Simulation summary

Q: What does HSE06 give for Ir6ZnAl5 [Cmmm]?
A: The DOS within ~0.4 eV of E_F is 0.090 states/eV per atom.

Task: estimate the RS-DDH result for FrKLuAgCl₆ [F4̄3m, no. 216].
Answer: theoretical band gap 6.2 eV

Task: estimate the PET-OMat-S+D3(BJ) (machine-learned potential) result for methylammonium hexafluorosilicate [C2/c, no. 15].
Answer: average volume per atom 9 Å³/atom

Q: What does PBEsol give for LiVOsSn [F4̄3m, no. 216] (keeping the LiNbOsSn lattice)?
A: The mean nearest-neighbour (NN) spacing is 2.725 Å and the average distance from the V site to its 8 nearest neighbors is 2.725 Å.

Task: estimate the OFR2 result for AlBiTe [Cmc2₁, no. 36].
Answer: DOS within ~0.2 eV of E_F 0.217 states/eV per atom

Task: estimate the vdW-DF2 result for GeCl₂F₃I [Cmce, no. 64] (pressurized to 0.5 GPa).
Answer: orientationally averaged effective hole mass (harmonic average) 1.282 m0

Q: What does r2SCAN give for TaSnSe₂ [P6₃/mmc, no. 194]?
A: The formation energy per atom is -0.7 eV per atom.

Task: estimate the WC result for TaNbN2 [P-3m1].
Answer: formation energy per atom -1.4 eV per atom

Task: estimate the r²SCAN+rVV10 result for LiCoCl3 [Cmc21] (spins alternating (001) planes) (remark: doubtful: it includes the strain energy of another functional's geometry).
Answer: ΔE vs. the FM-initialized calculation 0.65 meV per Co atom

Q: What does rev-vdW-DF2 give for TiSnS₂Se₂ [Cm, no. 8] (uniaxial strain ∥ [010]: -2.4%, transverse dimensions constant)?
A: The DOS within ~0.2 eV of E_F is 0.199 states/eV per atom.

Task: estimate the HSE06 result for TaW₆Cu [P4/mmm, no. 123].
Answer: softest optical mode frequency at q = 0 (negative if unstable) 99.66 cm-1

Q: What does PET-OMat-S (machine-learned potential) give for Ti₃Te₄ [R3̄, no. 148] (-1% (0001) biaxial strain)?
A: The average volume per atom is 28 Å³/atom.